{"compound": "H5IO3", "space_group": "Pna21", "method": "r2SCAN+D4", "volume [Å³/atom]": 14.3}
{"compound": "Ti2PoO6", "space_group": "P-31m", "method": "DFT-r2SCAN", "density [g/cm³]": 6.22, "energy above competing phases [meV/atom]": 3, "cohesive energy [eV/atom]": 5.75}
{"compound": "KHgBi", "space_group": "F-43m", "method": "DFT-r2SCAN", "magnetic moment [μB/atom]": 0.00}
{"compound": "Lu2ZrS", "space_group": "R-3m", "method": "DFT-r2SCAN", "largest atomic moment [μB]": 0.35, "magnetisation [T]": 0.00, "size of the spin polarisation at Fermi level [%]": 0.0, "lead of parallel spins over the best other order [meV per magnetic atom]": -6.2}
{"compound": "Y(CO3)F", "space_group": "P-6m2", "method": "DFT-r2SCAN", "density [g/cm³]": 3.11, "cohesive energy [eV/atom]": 6.36}
{"compound": "Ba2Sn", "space_group": "Fm-3m", "method": "DFT-HSE06", "volume [Å³/atom]": 50.0}
{"compound": "Ag3IrNb2S6", "space_group": "R-3m", "method": "r2SCAN+rVV10", "holes' distance to the next band at their edge [eV]": 0.00, "electrons' least distance to the next band, among the states near their edge [eV]": 0.30, "holes' least distance to the next band, among the states near their edge [eV]": 0.00, "mean mass of the heavier carrier [mₑ]": 0.64, "contrast between the electrons' and the holes' directions": 17.6}
{"compound": "Zr4Ni3CuPb4", "space_group": "P-43m", "method": "DFT-r2SCAN", "density [g/cm³]": 9.89, "energy above competing phases [meV/atom]": 28, "cohesive energy [eV/atom]": 4.73, "states at Fermi level [per eV per atom]": 0.31}
{"compound": "TiRuRhIn", "space_group": "R-3m", "method": "DFT-r2SCAN", "calculated band gap [eV]": 0.00}
{"compound": "NaIrS2", "space_group": "P-3m1", "method": "r2SCAN+rVV10", "density [g/cm³]": 6.55, "energy above competing phases [meV/atom]": -56, "cohesive energy [eV/atom]": 4.58}
{"compound": "NaN3", "space_group": "Pmmn", "method": "DFT-HSE06", "volume [Å³/atom]": 14.1}
{"compound": "Ba2Mg17", "space_group": "R-3m", "method": "r2SCAN, from the optical spectrum", "plasma energy of the free electrons [eV]": 3.31}
{"compound": "mitrofanovite Pt3Te4", "space_group": "R-3m", "method": "DFT-r2SCAN", "spin polarisation of the current, negative for the minority spin [%]": 0.0, "lowest plasma frequency of any direction [eV]": 3.35, "highest plasma frequency of any direction [eV]": 5.30, "resistivity times mean free path [10⁻¹⁶ Ω m²]": 18.5, "resistivity times mean free path, along the best axis [10⁻¹⁶ Ω m²]": 14.9, "resistivity times mean free path, along the worst axis [10⁻¹⁶ Ω m²]": 36.4}
{"compound": "PbS", "space_group": "Immm", "method": "r2SCAN, averaged at 300 K", "mean hole mass [mₑ]": 0.41, "observed": "PbS (Fm-3m): hole mass = 0.1 m_e"}
{"compound": "KCuP2Se5", "space_group": "P2_1/c", "method": "r2SCAN+rVV10", "calculated band gap [eV]": 1.50}
{"compound": "Sr4NiAu", "space_group": "P2_1/c", "method": "r2SCAN, for the best-conducting or the mean polarisation", "energy of the lowest plasmon for the best-conducting or the mean polarisation [eV]": 4.69}
{"compound": "TaO2(ClO2)", "space_group": "P2_1", "method": "r2SCAN+rVV10", "calculated band gap [eV]": 2.69}
{"compound": "CsLiCl2", "space_group": "P4/nmm", "method": "r2SCAN+rVV10, at 300 K with vibrations", "volume at 300 K with vibrations by r2SCAN [Å³ per atom]": 28.72}
{"compound": "ZrSiS", "space_group": "P4/nmm", "method": "r2SCAN+rVV10", "density [g/cm³]": 4.94, "energy above competing phases [meV/atom]": -118, "cohesive energy [eV/atom]": 6.02, "states at Fermi level [per eV per atom]": 0.12, "observed": "density = 4.96 g/cm³ (tetragonal, calculated from X-ray cell)"}
{"compound": "Ca2GeAsN2", "space_group": "P4mm", "method": "DFT-r2SCAN", "density [g/cm³]": 4.42, "energy above competing phases [meV/atom]": 222, "cohesive energy [eV/atom]": 4.16, "states at Fermi level [per eV per atom]": 0.11}
{"compound": "Sn2(BF4)F3", "space_group": "C2/c", "method": "DFT-r2SCAN", "magnetic moment [μB/atom]": 0.00}
{"compound": "RhPb", "space_group": "P6_3/mmc", "method": "DFT-r2SCAN", "density [g/cm³]": 12.48, "cohesive energy [eV/atom]": 4.27, "states at Fermi level [per eV per atom]": 0.37}
{"compound": "KMg2Hg2", "space_group": "I4/mmm", "method": "DFT-PBE", "volume [Å³/atom]": 29.2}
{"compound": "PbBi2Ta2O9", "space_group": "I4/mmm", "method": "DFT-r2SCAN", "remark": "or more", "hole mass in the heaviest direction [mₑ]": 50}
{"compound": "Zr2AlC MAX phase", "space_group": "P6_3/mmc", "system": "compare: mixture", "method": "RPBE against the same mixture", "energy in RPBE above the mixture of its competing phases [meV per atom]": 13}
{"compound": "CsCaAlTe3", "space_group": "Cmcm", "method": "r2SCAN+rVV10", "density [g/cm³]": 4.32, "energy above competing phases [meV/atom]": 27, "cohesive energy [eV/atom]": 3.66}
{"compound": "HgMoO4", "space_group": "Pmn2_1", "method": "DFT-r2SCAN", "magnetic moment [μB/atom]": 0.00}
{"compound": "Si2ClF3", "space_group": "Cm", "method": "r2SCAN+rVV10", "volume [Å³/atom]": 19.3}
{"compound": "CsGa2SbSe2", "space_group": "P-4m2", "method": "DFT-HSE06", "calculated band gap [eV]": 0.88}
{"compound": "YNbCo2Ge2Si2", "space_group": "Pmma", "method": "DFT-r2SCAN", "calculated band gap [eV]": 0.00}
{"compound": "AgSb2S3Cl", "space_group": "P2_1/m", "method": "r2SCAN+rVV10", "magnetic moment [μB/atom]": 0.00}
{"compound": "Pb3Sb", "space_group": "Cmcm", "method": "DFT-r2SCAN", "formation energy [eV/atom]": 0.03}